Computed values

According to HSE06, Al-site Hf paired with Al-site Mg in corundum (Al2O3) (charge -1, spin 1/2, about C3 symmetry, nucleus: Al with 6 O at 1.82 to 2.00 Å, 2.9 Å from the atom with the most spin, mean of 3 alike) (remark: the isotropic part lacks core polarization) has a ²⁷Al principal hyperfine constant A_ii (smallest in magnitude) of 12.6 MHz, an intermediate-magnitude principal component of A(²⁷Al) of 12.9 MHz and a principal ²⁷Al hyperfine coupling of largest magnitude of 14.2 MHz.

At the HSE06 level, Al-site Ge paired with Al-site Zn in AlN (charge +1, spin 1/2, about C1 symmetry, nucleus: Al with 4 N at 1.87 to 1.90 Å, 1.9 Å from the atom with the most spin, the lower in isotropic coupling's size of 2 such) (remark: the isotropic part lacks core polarization) shows a ²⁷Al principal hyperfine constant A_ii (smallest in magnitude) of -21.7 MHz, an intermediate-magnitude principal component of A(²⁷Al) of -24.2 MHz and a principal ²⁷Al hyperfine coupling of largest magnitude of -24.8 MHz.

At the HSE06 level, Al on Hf's site next to F on O's site in HfZrO4 (Pc) (polar orthorhombic phase, Hf and Zr in alternate (001) planes, charge -1, spin 1/2, on the O site with 2 Hf and 1 Zr at a mean 2.11 Å, about C1 symmetry, nucleus: Al with 5 O at 1.89 to 2.00 Å and 1 F at 1.93 Å, part of the defect, 4.05 Å from the atom with the most spin) (remark: the isotropic part lacks core polarization) shows a ²⁷Al principal hyperfine constant A_ii (smallest in magnitude) of 0.59 MHz, an intermediate-magnitude principal component of A(²⁷Al) of 0.69 MHz and a principal ²⁷Al hyperfine coupling of largest magnitude of 1.33 MHz.